Calculated properties

Task: estimate the r2SCAN+rVV10 result for the band of the umbrella of CH3 bonded to Si (mixed with the twist of CH2 bonded to C and N; 3 modes per cell) at the reacting site after the step O-H* + SiMe3(NC4H8) → O-SiMe2(NC4H8)* + CH4 on OH-terminated amorphous SiO2 (4.1 OH nm⁻²) (simulation cell of 1.5 nm²) (remark: such values missed their lab check in r2SCAN+rVV10; one small patch, and a learned potential made the glass; the product may have lower forms).
Answer: intensity-weighted centroid of the harmonic frequencies 1277 cm⁻¹ and ω_harm (D in place of H) 1015 cm⁻¹

Q: What does rev-vdW-DF2 give for the band of the O-H stretch of hydrogen-bonded OH bonded to two Hf (the lower in wavenumber of 2 such; one mode per cell) at the reacting site after the step N-H* + HfCl4 → N-HfCl3* + HCl on aminated monoclinic HfO2(001), with 3.8 bridging NH2 and 3.8 bridging OH per nm² (1.1 nm² cell) (remark: such values missed their lab check in r2SCAN+rVV10; the product may have lower forms)?
A: The ν̃_harm is 2638 cm⁻¹.

Q: What does PBEsol give for the band of the C-C stretch of CH3 bonded to C (mixed with the symmetric N-C stretch of CH2 bonded to C and N; the 2nd highest in wavenumber of 3 such; one mode per cell) at the reacting site after the step Si-H* + Hf(NEt2)4 → Si-Hf(NEt2)3* + HNEt2 on dimerized Si(100) slab (2×1 reconstruction, one terminal H per dimer atom) (simulation cell of 1.2 nm²) (remark: the product may have lower forms)?
A: The ν̃_harm is 998 cm⁻¹.

Q: What does r2SCAN+rVV10 give for the band of the bend of OH bonded to three Al (the higher in wavenumber of 2 such; one mode per cell) at the reacting site before the step O-H* + HfCl4 → O-HfCl3* + HCl on OH-terminated amorphous Al2O3 (7.2 OH nm⁻²) (simulation cell of 1.1 nm²) (remark: such values missed their lab check in r2SCAN+rVV10; one small patch, and a learned potential made the glass; other bonds also changed, which the equation doesn't show)?
A: The ν̃_harm is 1414 cm⁻¹ and the ω_harm (D in place of H) is 1030 cm⁻¹.